Computed values

Within r2SCAN, Sn substituting for Pb in Zr5Pb3 (P63/mcm) (1 in 12) is found to have a substitution energy of -0.68 eV.

Vanadium at the titanium position in rhombohedral Ti2CAs (R-3m) (1 in 14) was studied in PBEsol, where its substitution energy equals 0.70 eV.

Rhenium at the tantalum position in rhombohedral TaBiBa2O6 (R-3) (1 in 4) was studied in GAM (remark: doubtful: it includes the strain energy of another functional's geometry), where its substitution energy equals 5.48 eV.

Germanium at the aluminum position in cubic AlAg7 (Fm-3m) (1 in 4) was studied in r2SCAN, where its substitution energy equals 0.71 eV.

Cl substituting for S (next to 1 Pt and 2 Sn) in Sn2PtS6 (C2/m) (1 in 18) was studied in LDA (remark: doubtful: it includes the strain energy of another functional's geometry), where its substitution energy equals 0.10 eV.

Arsenic at the phosphorus position (next to 2 Hf and 4 Zr) in cubic ordered Hf0.25Zr0.75P (Pm-3m) (1 in 16) was studied in PET-MAD-S 1.6 (machine-learned potential), where its substitution energy equals 0.47 eV.

Within HSE06, substitutional vanadium in body-centered tetragonal indium metal (1 in 32) (remark: doubtful: it includes the strain energy of another functional's geometry) is found to have a substitution energy of 0.51 eV.

Within PET-MAD-S 1.6 (machine-learned potential), sodium at the lead position (site 2 of 7) in triclinic SnPb7Se3Te5 (P1) (1 in 14) is found to have a substitution energy of -1.24 eV.